Computed values

| formula | symmetry | system | method | C-O bond distance at the defect site [Å] |
|---|---|---|---|---|
| monoclinic hafnium oxide | P21/c, monoclinic | C incorporated on the O sublattice paired with Ta incorporated on the Hf sublattice (C(O)–Ta(Hf)), charge +2, at a 3-fold site of O, C1 symmetry | PBEsol at r2SCAN's lattice | 1.430 |